| formula | symmetry | case | functional | remark | result |
|---|---|---|---|---|---|
| Sc₃RhPd₂Ga₃ | P-62m | neutral Rh_Sc center, 27-atom cell, from the pure elements | PBEsol | - | formation energy 1.39 eV |
| MgYAl₄ | Immm | (100) face, 8.9 Å film | PBEsol | - | density of states within about 0.2 eV of the Fermi level 0.500 states/eV per atom |
| Ba₂CaB₂S₆ | C2/m | (100) face, 14.9 Å film | HSE06 | - | surface energy 0.46 J/m² |
| KLi₂SbSe₄ | I-42m | - | PBEsol | - | lowest optical phonon at the zone centre (negative if imaginary) 44.90 cm⁻¹ |
| Sr₂CaMoN₄ | Pmn2₁ | neutral Vac_Ca center, 32-atom cell | r²SCAN+rVV10 | - | net spin moment of the cell 2 μB; largest spin moment on one atom 0.362 μB |
| InSb₂O₄Br | P4/mmm | neutral Hᵢ center, 32-atom cell, from the pure elements | r²SCAN+D3(BJ) | - | formation energy 2.02 eV |
| IrRh₂Al₄ | Cmmm | - | OFR2 | - | volume 14.6 Å³ per atom |
| ordered Hf₀.₅Zr₀.₅S₁.₂₅Se₀.₇₅ | P3m1 | As_S center (site 5 of 5), 1 in 15 | HISS | doubtful | calculated widest gap near the Fermi level 0.807 eV |
| TiTa2NbCo8 | Pmm2 | neutral Ti-on-Co antisite (site 4 of 4), 24-atom cell | r2SCAN | doubtful | density of states within about 0.4 eV of the Fermi level 1.098 states/eV per atom; spin polarisation near the Fermi level -3.58 %; net spin moment of the cell 20.11 μB; largest spin moment on one atom 1.576 μB |
| Pb2RuBiO6 | P21/c | (001) surface, 8.3 Å film | HSE06 | not the ground state | surface energy 0.27 J/m² |
| Mg₃S₂Se | Immm | (010) face, 7.9 Å film | PBEsol | - | ionization energy 5.04 eV |
| ordered HfS₁.₅Te₀.₅ | C2/m | two-dimensional structure, 1 layer | HSE06+D3 | - | mean distance to the nearest neighbour 2.584 Å; height between the outermost atoms 3.283 Å; lattice constant a 3.708 Å; lattice constant b 6.388 Å |